amorphous In-Ga-Zn oxide (In:Ga:Zn = 1:3:2), O atom (bonded to 1 In, 2 Ga and 1 Zn; 2.70 Å from the defect) at an O vacancy holding two H (charge 0; as two H on metals; the missing O was bonded to 1 Ga and 3 Zn; nearest metals Zn at 1.7 Å, Zn at 2.0 Å, Ga at 2.3 Å, Zn at 2.9 Å and Ga at 3.2 Å) by r²SCAN (remark: not checked against measurements; a learned potential made the glass; with the core hole its sign may differ) → O 1s BE shift (initial state only) vs. mean O BE of the defect-free film -0.04 eV, initial-state ΔBE(O 1s) vs. the same atom without the defect 0.28 eV
lone Ag ad-atom on Pt(100) by r2SCAN+rVV10 → energy change on exchange with a top-layer atom 0.432 eV
bare C54-TiSi2(001), O atom (bonded to Si and Ti of the surface) of reacted SOCl2 (split into S (on Si and Ti), O (on Si and Ti) and 2 × Cl (on Ti)), coverage 0.64 per nm² by PBEsol ΔSCF on r2SCAN+rVV10 geometries (remark: not checked against measurements; the thin slab distorts; the surface is metastable, as it has a lower form; other products may be lower) → O 1s binding energy shift relative to O bonded to S in gas-phase SOCl₂ (work function of the adsorbate-free surface added) -5.39 eV
W monomer on Mo(110) with a quarter of the first-layer atoms replaced by Ti by r2SCAN+rVV10 (remark: this method missed its lab check on metal adatoms; the added element's arrangement is assumed) → adatom adsorption energy E_ads (gas-phase atom as zero, negative if bound) -6.484 eV
surface reaction CH₃CH₂I* → C₂H₅* + I* over Ru(0001) at a Me-amd coverage of 3.1 per nm², 1.59 nm² cell, Me-amd: N,N'-dimethylacetamidinate by harmonic transition-state theory on optB88-vdW//rev-vdW-DF2 (remark: the same calculation in rev-vdW-DF2 missed its lab check on clean surfaces' barriers) → log10 of the forward rate coefficient in s⁻¹ at 200 °C 9.2, log10 of the forward rate coefficient in s⁻¹ at 300 °C 9.8, log10 of the forward rate coefficient in s⁻¹ at 400 °C 10.2, log10 of the reverse reaction rate per site in s⁻¹ at unit coverages and 300 °C 0.3
Al8SbAs7 (F-43m), Pb on Al's site, an ordered alloy, on the 16e site with 4 As neighbours at a mean 2.48 Å by HSE (remark: this method missed its lab check on levels) → zero-phonon transition energy for hole capture by the q = 0 defect 1.20 eV, reorganisation energy λ for hole capture by a centre of charge 0 0.20 eV, mean phonon energy of the q → q + 1 hole-capture transition with q = 0 33 meV, Huang–Rhys factor S (lower bound, hole capture, q = 0) 5.9, ΔE_b (classical, nonradiative hole capture, q = 0) 1.27 eV, emission peak energy for radiative hole capture in charge state 0 1.01 eV
ZrC (#225), Ta diffusing by the vacancy mechanism, on Zr's site, paired with a vacancy of Zr by r²SCAN (remark: this method missed its lab check; a lower path may be missing) → E_a for diffusion at constant c_v 5.38 eV
aqueous [Co(C3H2O4)2(H2O)2]⁻, octahedral, singlet, ligand bound by 4 carboxyl O; ligand, in any protonation state: malonate by ωB97M-V/SMD//B3LYP-D4 with no outer waters → IAO partial charge of Co 1.46 e, mean intrinsic atomic orbital charge per malonate ligand -1.40 e, average IAO charge per water ligand 0.17 e, IAO partial charge of the most positively charged hydrogen atom 0.442 e
transition state for the gas-phase ligand-exchange reaction MoO₂Cl₂ + GeH₄ → MoH(O)₂Cl + GeH₃Cl, singlet path by ωB97X-D3(BJ) → modulus of the imaginary frequency ω‡ 281 cm^-1, molybdenum–germanium interatomic distance for the additional bond joining the reactants 3.24 angstrom, Mayer bond order (MBO) of the additional Mo–Ge bond linking the reactants 0.19, Σq_Hirshfeld (atoms of reactant 1) -0.15 e
zinc-blende ZnS(110) with 1 H₂S per top Zn (⅓ dissociated into SH and H), Cl atom (in Cl4Hf; bonded to Hf; Cl-Hf 2.37 Å) of reacted HfCl4 (turned into Cl4H2HfS (with H2S from the slab, on S and Zn)), coverage 0.82 per nm² by r2SCAN ΔSCF on r2SCAN+rVV10 geometries (remark: not checked against measurements; the surface is metastable, as it has a lower form; other products may be lower) → Cl 2p3/2 BE shift (reference: Cl attached to Hf in HfCl₄ vapor) -2.25 eV, initial-state contribution to the Cl 2p3/2 core-level shift relative to Cl bonded to Hf in gas-phase HfCl₄ -0.90 eV, screening contribution to the Cl 2p3/2 binding energy shift with respect to Cl bound to Hf in gaseous HfCl₄ -1.35 eV
adsorbed AlCl₃ on Ni(111) by optB88-vdW//rev-vdW-DF2 (remark: the same calculation in rev-vdW-DF2 missed its lab check; some starts fell apart, so it may be short-lived) → surface binding energy of the adsorbate, E_b (negative if bound) -1.85 eV, formation energy relative to Al(s), HCl(g) and H₂(g) -5.13 eV
zinc blende BP (#216), interstitial N, charge -1, no free-carrier scattering, 1e20 defects/cm³ by r2SCAN + T-matrix and Boltzmann transport (remark: this method missed its lab check on dopants that give free carriers; may not be converged in the phonon mesh; rough, as an atom is too loosely held to be harmonic) → lattice thermal conductivity at room temperature with a boundary scattering length of 20 nm 28.3 W/m·K, lattice thermal conductivity at room temperature with a boundary scattering length of 100 nm 68.1 W/m·K, lattice thermal conductivity at room temperature with a boundary scattering length of 1000 nm 140 W/m·K